Computed values

When the reaction [C4H9S]* + HfCp(NMe2)3 → NMe2* + [C4H9S]Hf(C5H5)(NMe2)2* (HfCp(NMe2)3 = (cyclopentadienyl)tris(dimethylamido)hafnium) at a full inhibitor layer of diethyl sulfide (bound by Et2S → C4H9S* + ½ H2; 2.7 per nm²), less one molecule per cell, on clean (111) surface of copper (1.48 nm² supercell, gas pressure 10 Pa) is calculated with transition-state theory on r²SCAN+rVV10 (remark: not checked against measurements; an unconfirmed saddle; the product can fall back, so it assumes a further step that takes 1 s; with estimated vibrations), the base-10 logarithm of the per-site net rate in s⁻¹ at 150 °C, assuming no competing reactions is -18.2, the base-10 logarithm of the per-site net rate in s⁻¹ at 250 °C, assuming no competing reactions is -17.7 and the base-10 logarithm of the per-site net rate in s⁻¹ at 350 °C, assuming no competing reactions is -17.3. When the reaction [C2H3O2]* + MoF6 → F* + [C2H3O2]MoF5 at a full inhibitor layer of acetic acid (bound by AcOH + OH* → C2H3O2* + H2O; 3.4 per nm²) on amorphous SiO2 surface bearing 4.1 OH groups per nm² (1.45 nm² supercell, gas pressure 10 Pa) is calculated with transition-state theory on optB88-vdW//r²SCAN+rVV10 (remark: not checked against measurements; an unconfirmed saddle; one patch of a glass that a learned potential made; the separated products may be too high; the slab has a lower form; with estimated vibrations), the base-10 logarithm of the per-site net rate in s⁻¹ at 250 °C, assuming no competing reactions is -10.2, the base-10 logarithm of the per-site net rate in s⁻¹ at 400 °C, assuming no competing reactions is -8.2 and the base-10 logarithm of the per-site net rate in s⁻¹ at 550 °C, assuming no competing reactions is -7.0.